Formula  Space group  Case  Functional  Remark  Result
BaCuAl2  R-3m  -  AM05  -  formation energy -0.16 eV per atom
Ba2CuSeO6  Fm-3m  -  DFT-PBEsol  doubtful: the cell is unstable against strain in DFT  elastic constant C11 102.8 GPa; elastic constant C12 146.1 GPa; elastic constant C44 92.31 GPa
SbAs3N4O4  P1  -  DFT-PBEsol  -  volume 16.2 Å³ per atom
CdSnPAs  I2_12_12_1  -  HISS  -  theoretical band gap 1.16 eV
BaCuAlSi2  I-4m2  -  MS-B86bl  -  theoretical band gap 0.00 eV
LaPtO4  P-1  -  DFT-PBEsol  -  formation energy -1.57 eV per atom
ScHf2Cu3  P4/mmm  in the ScHf2Rh3 lattice  DFT-r2SCAN  -  density of states within about 0.2 eV of the Fermi level 1.060 states/eV per atom; Drude plasma energy (mean over directions) 4.377 eV; Drude plasma energy (in the basal plane) 4.447 eV; Drude plasma energy (along c) 4.235 eV; resistivity times mean free path, ρλ (mean over directions) 9.348 10⁻¹⁶ Ω m²; resistivity times mean free path, ρλ (in the basal plane) 8.721 10⁻¹⁶ Ω m²
CsKGeCl6  F-43m  -  DFT-HSE06  -  lowest optical phonon at the zone centre (negative if imaginary) 33.36 cm⁻¹
Ba2SiGeO6  P2_1  -  MACE-MPA-0 (machine-learned potential)  -  shear modulus (Hill average) 26.20 GPa; Young's modulus (Hill average) 67.13 GPa; highest zone-centre vibration of the computed cell 956.9 cm⁻¹; energy of mixing from BaSiO3 and BaGeO3 in the P212121 structure 2.488 meV/atom; Poisson's ratio (Hill average) 0.281; longitudinal speed of sound in a polycrystal 4.361 km/s
Sn7Si5C2  R3m  -  DFT-HSE06  -  density of states within about 0.4 eV of the Fermi level 0.244 states/eV per atom
HgZn5Te6  P3m1  -  DFT-PBEsol  -  lowest optical phonon at the zone centre (negative if imaginary) 18.99 cm⁻¹; mean lattice thermal conductivity at 300 K 2.904 W/(m K); lattice thermal conductivity across the c axis at 300 K 3.548 W/(m K); mean lattice thermal conductivity at 300 K with a single isotope of each element 2.968 W/(m K)
Na2BrCl  Cmmm  -  DFT-r2SCAN  -  formation energy -1.89 eV per atom